Calculations on the reaction Ru(acac)2(CO)2 → Ru(acac)2(CO)* + CO (Ru(acac)2(CO)2 = bis(acetylacetonato)dicarbonylruthenium) on β-Si3N4(0001) with 6.0 OH and 6.0 NH per nm² (1.50 nm² cell) with ωB97M-V//r2SCAN+rVV10 (remark: r2SCAN+rVV10 missed its lab check on barriers; a lower path may exist; the saddle may be that of another motion; the slab has a lower form) yield an activation barrier from the adsorbed state of 1.80 eV and an apparent activation energy relative to the separated reactants of 0.82 eV. Calculations on C2/m β-Ga2O3 with 1.11% Cl substitution on the O sublattice (6.3×10²⁰ dopants/cm³) (periodic array of neutral dopants, site beside 3 Ga (1 of them tetrahedral), at the undoped r2SCAN lattice, no spin-orbit coupling) with LAK on r2SCAN geometries (remark: the same calculation in HSE06 missed its lab check) yield an a-axis optical effective mass of the pure host with the Fermi level rigidly shifted to give the same electron density of 0.400 mₑ, an optical (conductivity) effective mass of electrons in the b direction (undoped host, RBA, same carrier density) of 0.393 mₑ and a Drude optical mass along a × b for the undoped host bands rigidly filled with the same number of conduction electrons of 0.386 mₑ. Calculations on monoclinic (P21/c) ZrO2 with N on 3.12% of the anion sites and compensating vacancies on 1.56% of the O sites (clamped to the polar phase's (001) plane at +2% biaxial strain, in its own lowest orientation, Zr32O61N2 cell) with GGA-PBEsol (remark: not checked against measurements) yield a minimum pseudocubic lattice parameter of 5.153 Å, a second-longest pseudocubic lattice parameter of 5.155 Å and a longest edge of the pseudocubic cell of 5.357 Å. With ωB97M-V//ωB97X-D3(BJ), we obtain for gaseous Ir(PMe3) (name: (trimethylphosphine)iridium) (remark: not checked against measurements) a vertical ionization potential of 6.71 eV and an adiabatic IP of 6.53 eV. With HSE06 on r2SCAN geometries, we obtain for an O atom (bonded to 4 Zn; 2.56 Å from the defect) at interstitial H (charge -1; as H on metal; nearest metals Zn at 1.7 Å, Zn at 1.7 Å, Zn at 2.5 Å, Zn at 2.7 Å and Zn at 2.8 Å) in amorphous In-Zn-O with In:Zn = 1:3 (remark: such values missed their lab check; a learned potential made the glass; usually not the lowest form at this charge) a ¹⁷O C_Q of 2.39 MHz. With r2SCAN+SOC, we obtain for Cu3Au-type Mg3In (remark: not checked against measurements) an e-ph coupling constant of 0.374, a transport lambda from the Eliashberg transport spectral function, 2∫α²_trF(ω)/ω dω of 0.333 and a logarithmic average phonon frequency ω_log of 13.4 meV. Calculations on a single gas-phase pair of neutral Rb and Hg atoms (most stable electronic state found, E = 0 for the dissociated atoms) with scalar-relativistic PBE0 (remark: not checked against measurements) yield a pair potential V(r) at r = 2.4 Å of 2.285 eV, a pair potential V(r) at r = 2.6 Å of 1.259 eV, a pair potential V(r) at r = 2.8 Å of 0.659 eV, a pair potential V(r) at r = 3 Å of 0.312 eV, a pair potential V(r) at r = 3.25 Å of 0.082 eV and a pair potential V(r) at r = 3.5 Å of -0.023 eV. Calculations on an In atom (bonded to 7 O; 3.22 Å from the defect) at interstitial H (charge -1; as H on metal; nearest metals In at 1.9 Å, In at 2.3 Å, In at 2.7 Å, In at 3.2 Å and Ga at 3.4 Å) in amorphous In-Ga oxide (In:Ga = 1:1) with HSE06 on r2SCAN geometries (remark: such values missed their lab check, which had only other elements; a learned potential made the glass; usually not the lowest form at this charge) yield a ¹¹⁵In quadrupole coupling C_Q (eQV_zz/h) of -199 MHz. Calculations on the second intermediate in the aqueous cleavage of the Sn-O bond of Sn(OH)3-OSn(OH)3 (a cluster model of SnO2) by HO2⁻ (keeping its O-O bond) (3 further explicit waters, etchant at 1 mol/L, a path on which the metal first binds the new group; at this point: with the bond whole and a new group other than water on the metal) with ωB97M-V/SMD//B3LYP-D4 yield a Wiberg bond index (WBI) for the Sn-O bond to the departing group of 0.48, a partial charge on the central Sn from IAO population analysis of 1.97 e and an intrinsic atomic orbital (IAO) charge of the departing oxygen of -0.85 e. With r2SCAN+rVV10, we obtain for a surface In atom (bonded to 4 O, and to Cl of the adsorbate; 1.3 Å below the adsorbate-free surface's top heavy atom) beside reacted HCl (split into Cl (on In) and H (on O)) on InGaZnO4 (amorphous, 6.9 surface OH per nm²) (θ = 0.86 nm⁻²) (remark: one small patch, and a learned potential made the glass; the surface is metastable, as it has a lower form; other products may be lower) a shortest In-O bond distance of 2.03 Å, a longest In-O bond distance of 2.22 Å and a bond length between surface In and adsorbate Cl of 2.46 Å. Calculations on Cd at the Hf position in baddeleyite-type hafnium dioxide (M_tot = 0 μ_B at q = 0, M_tot = 1 μ_B at q = -1) with DD-r2SCAN (remark: one charge is never the lowest (negative U)) yield a (-/0) defect level above the top of the valence band of 1.72 eV and a (-/0) defect level below the bottom of the conduction band of 4.86 eV. Calculations on the dissociation of TiS⁻ into Ti and S⁻ in the gas phase with ωB97M-V//ωB97X-D3(BJ) (remark: not checked against measurements; spin-contaminated; a ground state's spin is unsure) yield a fragmentation energy at 0 K of 3.71 eV. Calculations on H2O adsorbed on a full inhibitor layer of butylphosphonic acid (bound by BuPO3H2 + OH* → PC4H10O3* + H2O; 4.7 per nm²) on a-Ta2O5 with an OH site density of 4.7 sites/nm² (1.27 nm² of surface per supercell) with transition-state theory on r2SCAN+rVV10 (remark: this method missed its lab check on layers' densities and losses; one patch of a glass that a learned potential made; the reference surface relaxed to a lower form; the slab has a lower form) yield an Arrhenius desorption activation energy of the intact molecule at 250 °C of 0.53 eV, a log10 A (s⁻¹), molecular desorption, 250 °C of 15.9, a 150 °C rate constant for desorption as the intact molecule, as log10(k/s⁻¹) of 9.5, a 250 °C rate constant for desorption as the intact molecule, as log10(k/s⁻¹) of 10.8, a 350 °C rate constant for desorption as the intact molecule, as log10(k/s⁻¹) of 11.6 and a 450 °C rate constant for desorption as the intact molecule, as log10(k/s⁻¹) of 12.1. With PBE0-D3(BJ)//ωB97X-D3(BJ), we obtain for the gas-phase dissociative ionization e⁻ + ZnCl(dmae) → Zn(dmae) + Cl⁺ + 2 e⁻ (dmae: 2-dimethylaminoethoxo) (remark: not checked against measurements) a 0 K thermochemical threshold energy of 17.63 eV. Calculations on trigonal Ni-In compound Ni2In3 (P-3m1) (geometry optimized at the r²SCAN level) with r2SCAN + Boltzmann transport with a constant mean free path (remark: not checked against measurements) yield a [ρ(B) − ρ(0)]/ρ(0) (orbital, B ⊥ J, mean of three axes, Bλ = 100 T nm) of 0.95 %, a [ρ(B) − ρ(0)]/ρ(0) (orbital, B ⊥ J, mean of three axes, Bλ = 1000 T nm) of 30 %, a three-axis-averaged longitudinal orbital magnetoresistance at Bλ = 100 T·nm of 0.45 % and a three-axis-averaged longitudinal orbital magnetoresistance at Bλ = 1000 T·nm of 8.5 %. Calculations on the reaction Al(CH3)F* → AlF* + CH3* on Al/Co-terminated CoAl(110) with harmonic transition-state theory on r2SCAN+rVV10//rev-vdW-DF2 (remark: the same calculation in rev-vdW-DF2 missed its lab check on barriers; the slab's lower magnetic state isn't used) yield a log10(k1/s⁻¹), forward step, T = 200 °C of 10.7, a log10(k1/s⁻¹), forward step, T = 300 °C of 10.9, a log10(k1/s⁻¹), forward step, T = 400 °C of 11.0 and a base-10 logarithm of the per-site reverse rate constant in s⁻¹ at 300 °C and unit coverages of 7.2.